| crystal | space group | system | functional | remark | result | experiment |
|---|---|---|---|---|---|---|
| monoclinic SnBa2 | C2/m | - | HSE06 | - | total magnetic moment per atom 0.0 μB per atom | - |
| cubic Mg3K6As4S16 | I-43d | - | HSE06 | - | calculated direct band gap 3.14 eV; theoretical density 2.40 g cm⁻³; energy relative to competing phases 8 meV per atom | - |
| InSbSeS2 | Pnma | - | r2SCAN+rVV10 | - | formation energy from the elements -0.5 eV per atom | - |
| rhombohedral Ti3Nd4O12 | R-3 | temperature: 300 | Boltzmann equation in PET-OMat, on a structure that the potential relaxed and DFT didn't | - | MLIP-BTE fraction of phonon thermal conductivity arising from intermode tunneling at room temperature 45.00 %; 4-phonon scattering normalised by total scattering for heat-transporting modes at room temperature (phonon Boltzmann equation, MLFF) 20.0 %; MLIP-BTE mean free path Λ50 at 50% thermal conductivity accumulation at room temperature 1.6 nm; lattice thermal conductivity along the a axis at room temperature from the Boltzmann transport equation with a machine learning interatomic potential 1.90 W/(m K); bb component of the lattice thermal conductivity tensor at room temperature (BTE with MLIP force constants) 1.90 W/(m K); lattice thermal conductivity along the c axis at room temperature (BTE, MLIP) 1.33 W/(m K) | - |
| Ga8ON7 | P3m1 | - | r²SCAN | - | bulk modulus B0 180 GPa | - |
| hexagonal SnCuNaGeTe3 | P63mc | - | HSEsol | - | atomic volume 27 Å3/atom | - |
| tetragonal Sc4NiN3 | P4mm | - | r²SCAN | - | atomic volume 13 Å3/atom | - |
| tetragonal Zn2GeTe4 | I-4 | temperature: 600, bands: hse06, carriers: electrons, doping: 19 | phonons at Γ and the response to a field (r2SCAN+rVV10) | - | εs (AMSET input) 12.9; effective polar optical phonon energy 22 meV | - |
| PrRe2SiC | Cmcm | (112) surface | r²SCAN | - | work function Φ 4.0 eV | - |
| orthorhombic GaYBa2 | Cmcm | start: r²SCAN | G0W0@r2SCAN | - | τe at 2 eV (G₀W₀) 2.3 fs; G0W0 electron inelastic mean free path at 2 eV 0.5 nm; inelastic lifetime τ of 2 eV holes in the G0W0 approximation 1.3 fs; hole IMFP at 2 eV (G0W0) 0.5 nm; G0W0 electron inelastic mean free path at 5 eV 0.2 nm | - |
| monoclinic Mo4Ta2C3N3 | Cm | - | r²SCAN | - | shear modulus μ 221 GPa; E 550 GPa | - |
| hexagonal Sm3LiSiSe4S3 | P63 | - | HSE06 | 4f moments left out | total magnetic moment per atom 0.0 μB per atom | - |
| hexagonal OsRe2B6 | P63/mmc | - | r²SCAN | - | total magnetic moment per atom 0.0 μB per atom | - |
| chalcopyrite CdGeAs2 | - | - | HSE06 | - | calculated direct band gap 0.44 eV; calculated band-gap energy (incl. SOC) 0.38 eV; theoretical density 5.49 g cm⁻³; energy relative to competing phases -24 meV per atom | band gap 0.53 eV (0 K), density 5.61 g/cm³ (298 K, pycnometry) |
| orthorhombic Al2MgSiN4 | Cmc21 | - | DD-r2SCANH | - | lowest direct band-to-band transition energy minus band gap in DD-r2SCANH 0.02 eV | - |
| tetragonal SnBaTl2Se4 | P-421c | - | r2SCAN+rVV10 | - | shear modulus μ 8 GPa; E 22 GPa | - |